Calculated properties

| compound | space group | method | result |
|---|---|---|---|
| Ti2SnS4 | C2/m, No. 12 | DFT (r2SCAN) | reflectance (450 nm) 25 %; reflectance (550 nm) 38 %; reflectance (633 nm) 38 %; reflectance (650 nm) 38 % |
| YRuPd2Ga4 | R-3m, No. 166 | DFT (r2SCAN) | theoretical band gap 0.00 eV |